Calculated properties

Within DFT (HSE06), defect chalcopyrite manganese thiogallate (start: HSE06) is found to have a band gap of the HSE06 run from which G0W0 starts of 3.53 eV.
Mn2CrSbO6 (#146) (start: HSE06) was studied in DFT (HSE06), where its band gap of the HSE06 run from which G0W0 starts equals 3.18 eV.
Within DFT (HSE06), Na2MnGeO4 (#7) (start: HSE06) is found to have a band gap of the HSE06 run from which G0W0 starts of 3.37 eV.
Within DFT (HSE06), α-manganese(II) sulfide (#225) (start: HSE06) is found to have a band gap of the HSE06 run from which G0W0 starts of 2.83 eV.